DFT results

According to r2SCAN, a nearest-neighbor C_Al–C_Al pair in α-Al2O3 (charge -2, atom: O with 1 C at 1.42 Å and 3 Al at 1.92 to 2.20 Å, 1.4 Å from the defect) (remark: leaves out electrons in basins with no nucleus) has a ground-state Bader charge of O of -1.43 e and a change in O Bader charge relative to the perfect crystal of 0.24 e.

At the r2SCAN level, a nearest-neighbor V_O–Hf_Si pair in alpha-quartz SiO2 (charge 0, atom: O with 1 Si at 1.61 Å and 1 Hf at 1.90 Å, 1.9 Å from the defect) (remark: the vacancy's electrons may be shared out unevenly) shows a ground-state Bader charge of O of -1.41 e and a change in O Bader charge relative to the perfect crystal of 0.21 e.

At the r2SCAN level, C on O's site next to F on O's site in bixbyite In2O3 (Ia-3) (charge -1) shows an average partial charge from Bader analysis of 2 oxygen atoms 3.2 Å away from the defect center of -1.28 e, an In QTAIM charge (single atom, 3.2 Å from the defect centre, lower-valued of 2 site types there) of 1.71 e, a Bader charge of one In atom 3.2 Å from the defect center (higher value of the 2 types at that distance) of 1.95 e, a Bader charge of one O atom 3.3 Å from the defect center of -1.30 e, a Bader charge of one O atom 4.0 Å from the defect center of -1.28 e and a Bader charge of one O atom 4.2 Å from the defect center of -1.28 e.

According to r2SCAN, an extra O atom in amorphous Ti35Al15N50 (in one cell, at the most stable site, with nearby atoms Al 1.80, Al 1.89, Al 1.92, Ti 2.23 Å away) (remark: a learned potential made the glass) has a Bader charge on O of -1.66 e, an approximate partial volume of O of -4.5 Å^3 and a maximum host-atom displacement (N atom) of 0.41 Å.

According to r2SCAN, a nearest-neighbor H_i–V_Ga pair in InGaZnO4 (No. 10) (Ga and Zn ordered in rows, charge -2, atom: O with 1 H at 0.99 Å, 2 Zn at 2.01 Å and 1 Ga at 2.14 Å, 1.0 Å from the defect) has a ground-state Bader charge of O of -1.32 e and a change in O Bader charge relative to the perfect crystal of -0.02 e.

At the r2SCAN level, a nearest-neighbor V_O–Mg_Hf pair in monoclinic HfO2 (No. 14) (charge state -2, at the O site coordinated by 4 Hf at 2.14–2.25 Å) (remark: the vacancy's electrons may be shared out unevenly) shows a Bader charge of one O atom 2.1 Å from the defect center of -1.40 e, a Bader charge of one O atom 2.2 Å from the defect center of -1.39 e, an average partial charge from Bader analysis of 2 oxygen atoms 2.3 Å away from the defect center of -1.33 e, a Bader charge of one Hf atom 2.6 Å from the defect center of 2.08 e, a Bader charge of one Hf atom 2.7 Å from the defect center of 2.35 e and a Bader charge of one O atom 2.9 Å from the defect center of -1.31 e.

According to r2SCAN on r2SCAN+rVV10 geometries, an O atom (bonded to C, and to 2 Mo of the surface) of intact adsorbed EtCOOH on Mo(110)-(2×1)-O (θ = 1/2, 3-fold hollow sites) (θ = 0.89 nm⁻²) has a ground-state Bader charge of O of -1.27 e, a Bader charge of O with the core hole (hole charge included) of -0.79 e and an extra electrons in the adsorbate's Bader volumes with the core hole relative to the ground state (overestimate of charge transfer) of 0.58.

According to r2SCAN, S_O in monoclinic ZrO2 (No. 14) (charge 0, on the O site with 3 Zr at 2.05 to 2.16 Å, atom: O with 4 Zr at 2.10 to 2.27 Å, 4.3 Å from the defect) has a ground-state Bader charge of O of -1.34 e and a change in O Bader charge relative to the perfect crystal of 0.02 e.